First-principles data

Q: What does PW91 give for beta-LiAl (-3% uniaxial strain along [111]) (remark: doubtful)?
A: The Drude plasma energy (in the basal plane) is 3.359 eV.